bare W(110), (cyclopentadienyl)trimethoxohafnium adsorbed on a full inhibitor layer of butanethiol (bound by BuSH → C4H9S* + ½ H2; 6.1 per nm²), 1.48 nm² cell by optB88-vdW//r2SCAN+rVV10 (remark: not checked against measurements) -> molecular adsorption energy (negative if bound) -0.59 eV
SiO2(101) (α-cristobalite, NH2 coverage 4.9 nm⁻²), reaction N-H* + Ru(tmm)(CO)3 → N-Ru(CO)3(tmm·H)* (Ru(tmm)(CO)3 = tricarbonyl(trimethylenemethane)ruthenium), lateral cell area 1.63 nm², under 10 Pa of gas by transition-state theory on rev-vdW-DF2//r2SCAN+rVV10 (remark: this method missed its lab check on sticking probabilities; a lower path may exist; the product can fall back, so it assumes a further step that takes 1 s; the slab has a lower form; the surface is metastable, as it has a lower form; with estimated vibrations) -> log10 of the net rate per site in s⁻¹, ignoring competing reactions (150 °C) -12.9, log10 of the net rate per site in s⁻¹, ignoring competing reactions (250 °C) -13.1, log10 of the net rate per site in s⁻¹, ignoring competing reactions (350 °C) -13.2, log10 of the net rate per site in s⁻¹, ignoring competing reactions (450 °C) -13.2